Computed values

formula & space group & expt. & theory & remark & formation energy from the elements [eV atom⁻¹] \\
\hline
hexagonal Pd$_{6}$GeSi$_{2}$ & P$\bar{6}$2m & - & LAK & doubtful: it includes the strain energy of another functional's geometry & -0.46 \\
cubic antiperovskite Ca$_{3}$SnO & - & - & DFT-LDA & - & -1.96 \\
orthorhombic ZrSi$_{2}$O$_{6}$ & C222 & - & SCAN & doubtful: it includes the strain energy of another functional's geometry & -3.20 \\
rhombohedral CdZrH$_{6}$ & R$\bar{3}$m & - & GGA-PBEsol & - & -0.01 \\
monoclinic Ba$_{2}$PbGeF$_{12}$ & C2/m & - & BLYP & - & -2.94 \\
MgCuO2 & P4mm & - & DFT-LDA & doubtful & -1.54 \\
tetragonal Mn$_{3}$CoNi$_{8}$ & P4/mmm & - & DFT-LDA & - & -0.01 \\
tetragonal Sc$_{2}$PbSnO$_{6}$ & P4/mmm & - & vdW-DF-C09 & - & -1.39 \\
tetragonal Hf$_{4}$CAs$_{4}$ & I4/mmm & - & PBE+rVV10L & doubtful: it includes the strain energy of another functional's geometry & -0.29 \\
Cs2PbSnI6 & P4/m & - & RPBE & - & -1.31 \\
Pb3SnTi2O9 & P4mm & - & SevenNet-l3i5 (machine-learned potential) & - & -2.01 \\
PdAu3In & P3m1 & - & SCAN & doubtful: it includes the strain energy of another functional's geometry & -0.15 \\
trigonal NbSiC$_{2}$ & P3m1 & - & GGA-PBE & - & -0.03 \\
FeSi-type ruthenium monosilicide & P2$_{1}$3 & RuSi (phase not stated): formation enthalpy -84.098 kJ/mol & TPSS & doubtful: it includes the strain energy of another functional's geometry & -0.68 \\
trigonal TlGaSSe & P3m1 & - & vdW-DF-cx & doubtful: it includes the strain energy of another functional's geometry & -0.41 \\
tetragonal MoNi$_{4}$ & I4/m & - & GGA-PBE & doubtful: it includes the strain energy of another functional's geometry & -0.08 \\
tetragonal PSN & P4/mmm & - & r2SCAN meta-GGA & doubtful: it includes the strain energy of another functional's geometry & -2.51 \\
orthorhombic MnFeCoNi$_{5}$ & Pmm2 & - & GGA-PBE & doubtful: it includes the strain energy of another functional's geometry & -0.08 \\
monoclinic W$_{2}$MoReSe$_{8}$ & Pm & - & PET-OMat-S (machine-learned potential) & doubtful: it includes the strain energy of another functional's geometry & -0.43 \\
monazite-type bismuth orthophosphate & P2$_{1}$/c & formation enthalpy -2.026 eV/atom (monoclinic) & SevenNet-0 (machine-learned potential) & - & -1.98 \\
tetragonal ZrTiCu$_{2}$ & P4mm & - & PET-OMat-S (machine-learned potential) & - & -0.09 \\
cubic inverse perovskite Ca$_{3}$GeO & - & - & DFT-LDA & - & -1.72 \\
In3GaTe2Se2 & F222 & - & r2SCAN meta-GGA & - & -0.39 \\
CoMn2O4 & Fd-3m & - & RPBE & not the ground state; doubtful: it includes the strain energy of another functional's geometry & -1.22 \\